First-principles data

r²SCAN run on RuB2 on 3C-SiC(001) finished: interface energy = 2.40 J m⁻²
r2SCAN with HSE06 band edges run on Co on GaAs(001) (remark: this method failed a lab check: a barrier's change between two contacts on one III–V crystal; this method failed a lab check: a barrier's change between two nitrides or other such compounds on Si or Ge) finished: Ec − EF at the interface = 0.67 eV, EF − Ev at the interface = 0.55 eV [expt.: Co on GaAs: Schottky barrier for electrons = 0.83 eV (film, 1e+16 carriers per cm³, MOCVD-grown GaAs, metal deposited in UHV, I-V), Schottky barrier for holes = 0.61 eV (p-type, I-V)]
r2SCAN+rVV10 run on monoclinic Al₂O₃(100)/cubic Pt(100) junction (remark: this method missed its lab check) finished: bulk static dielectric constant of the film material along the film normal = 8.03, electronic contribution to the film material's bulk dielectric constant along the normal = 3.01
r2SCAN+rVV10 run on Pbca HfO2(010) on Fm-3m SrO(100) finished: work of separation per unit area = 1.57 J m⁻², shortest film–substrate distance = 2.01 Å, potential step due to the interface dipole = 3.36 eV
r2SCAN+rVV10 run on Ir(001)/rutile-type TiO₂(101) interface finished: interfacial distance = 1.53 Å
HSE06 + SOC run on AlAs0.0625Sb0.9375/Al0.875Ga0.125Sb on GaSb(110) finished: conduction band discontinuity ΔEc (positive if higher in the second layer) = 0.005 eV, valence band discontinuity ΔEv (positive if higher in the first layer) = -0.110 eV, calculated band gap Eg of the first layer = 1.481 eV, calculated band gap Eg of the second layer = 1.376 eV
r2SCAN+rVV10 with HSE06 band edges run on P42/mnm Bi2MgO6(110) on P-3m1 Ba3MgNb2O9(11-20) finished: valence band discontinuity ΔEv (positive if higher in the film) = -0.22 eV, conduction band discontinuity ΔEc (positive if higher in the film) = -3.41 eV
r2SCAN+rVV10 run on Pm-3m LaAlO3(110), distorted by relaxation, on Im-3m Mo(110) (remark: an idealized interface; this method failed its lab check) finished: inverse areal capacitance of the interface with ions held fixed = -1.3 m²/F, interface contribution to EOT (frozen ions) = -0.4 Å
r2SCAN+rVV10 run on cubic Ra(100)/tetragonal Ba₃SiO₅(001) junction (remark: this method failed a lab check: work of separation) finished: work of separation per unit area = 0.82 J m⁻²
r²SCAN run on BaGe on 6H-SiC(0001) finished: interface energy = 1.94 J m⁻²
r2SCAN+rVV10 run on Pmc21 AlInN2(100) [wurtzite (11-20)] on P63/mmc MoSe2(0001) finished: work of separation per unit area = 0.46 J m⁻², shortest film–substrate distance = 2.99 Å, potential step due to the interface dipole = 0.17 eV
r2SCAN+rVV10 run on F-43m CdS(110) on F-43m ZnTe(110) finished: work of separation per unit interface area = 1.03 J m⁻², shortest cross-interface distance d_min = 2.33 Å, interface dipole barrier = 0.04 eV